First-principles data

r²SCAN gives a Ga atom (bonded to 4 O; 2.36 Å from the defect) at an O vacancy (charge +2; the missing O was bonded to 1 In, 1 Ga and 2 Zn; nearest metals Zn at 1.9 Å, Ga at 2.4 Å, Zn at 2.5 Å, In at 2.6 Å and Ga at 3.4 Å) in amorphous InGaZnO4 (remark: such values missed their lab check; a learned potential made the glass; includes a lasting rearrangement of the glass) a quadrupole coupling C_Q of ⁷¹Ga of 18.3 MHz and a field-gradient asymmetry η of 0.64.